Simulation summary

According to PBEsol on HSE06 geometries, a hydrogen interstitial neighboring silicon substituting for hafnium in o-hafnium(IV) oxide (Pca2₁, No. 29) (charge 0, spin 1/2, about C1 symmetry, nucleus: O with 1 Si at 1.64 Å and 2 Hf at 2.19 to 2.21 Å, 1.64 Å from the atom with the most spin) (remark: this charge is never the stable one; the electron may be partly the host's own) has a ¹⁷O hyperfine coupling (A_xx + A_yy + A_zz)/3 of -54.0 MHz, a ¹⁷O dipolar hyperfine coupling T (A∥ = a_iso + 2T) of -12.2 MHz and a site spin magnetisation (Voronoi-cell integration) of 0.075 electrons.

According to r2SCAN on HSE06 geometries, lanthanum substituting for hafnium neighboring fluorine substituting for oxygen in hafnium zirconate (Pc, No. 7) (polar orthorhombic phase, Hf and Zr in alternate (001) planes, charge -1, spin 1/2, on the O site with 1 Hf and 2 Zr at a mean 2.11 Å, about C1 symmetry, nucleus: O with 2 Zr at 2.06 to 2.23 Å, 1 Hf at 2.15 Å and 1 La at 2.82 Å, 2.23 Å from the atom with the most spin) (remark: in a test radical the isotropic part was over 25% off the all-electron value) has a ¹⁷O hyperfine coupling (A_xx + A_yy + A_zz)/3 of -8.85 MHz and a ¹⁷O dipolar hyperfine coupling T (A∥ = a_iso + 2T) of -4.60 MHz.